Calculated properties

gaseous GeMe3(NSi2H6)⁺, doublet, cation of: (disilylamino)trimethylgermane by ωB97X-D3(BJ) => maximum C–Ge–N valence angle 106 deg